Simulation summary

According to HSE06, matlockite-type TbOCl(100) (film thickness 3.9 Å) (remark: doubtful: it includes the strain energy of another functional's geometry) has a surface formation energy of 0.06 J m-2.
According to vdW-DF2, a neutral interstitial lithium atom (Li_{i}) in palladinite (PdO) (32-site supercell) has a calculated energy separation between the highest filled and lowest empty states of 0.000 eV.